DFT results

Task: estimate the transition-state theory on HSE06-D3(BJ)//r2SCAN+rVV10 result for the reaction N-H* + RuCpEt(CO)2 → N-RuEt(CO)2* + CpH (RuCpEt(CO)2 = dicarbonyl(cyclopentadienyl)(ethyl)ruthenium) at a full inhibitor layer of acetic acid (bound by AcOH + NH2* → C2H3O2* + NH3; 4.3 per nm²), less one molecule per cell, on amorphous Si3N4 film surface with NH2 and NH site densities of 4.3 and 4.3 nm⁻², respectively (supercell area 1.16 nm², p_gas = 10 Pa) (remark: not checked against measurements; its edge-sharing tetrahedra may be unusually reactive; one patch of a glass that a learned potential made; the slab has a lower form; with estimated vibrations).
Answer: log10(r_net / s⁻¹) per site at 150 °C, competing reactions neglected -22.0, log10(r_net / s⁻¹) per site at 250 °C, competing reactions neglected -18.1 and log10(r_net / s⁻¹) per site at 350 °C, competing reactions neglected -15.4

Task: estimate the transition-state theory on r2SCAN+rVV10 result for the reaction C3H9Si* + H2 → C3H10Si + H* at a full inhibitor layer of hexamethyldisilazane (bound by SiMe3(NHSiMe3) + H* → SiC3H9* + SiC3H11N; 2.8 per nm²) on a-SiO2 slab with 4.1 surface OH per nm² (supercell area 1.45 nm², p_gas = 10 Pa) (remark: this method missed its lab check on layers' densities and losses; one patch of a glass that a learned potential made; the loss may only thin the layer; the slab has a lower form).
Answer: log10(r_net / s⁻¹) per site at 150 °C, competing reactions neglected -26.8, log10(r_net / s⁻¹) per site at 250 °C, competing reactions neglected -21.1, log10(r_net / s⁻¹) per site at 350 °C, competing reactions neglected -17.2 and log10(r_net / s⁻¹) per site at 450 °C, competing reactions neglected -14.4

Task: estimate the transition-state theory on r2SCAN+rVV10 result for the reaction CF3C2H4SH → C3H4F3S* + H* (by C-H scission) on bare Ru(0001) (1.01 nm² cell, gas at 10 Pa) (remark: this method missed its lab check on sticking probabilities; assumes that the H is carried off; with estimated vibrations).
Answer: log10(r_net / s⁻¹) per site at 150 °C, competing reactions neglected 4.3, log10(r_net / s⁻¹) per site at 250 °C, competing reactions neglected 4.3, log10(r_net / s⁻¹) per site at 350 °C, competing reactions neglected 4.3 and log10(r_net / s⁻¹) per site at 450 °C, competing reactions neglected 4.2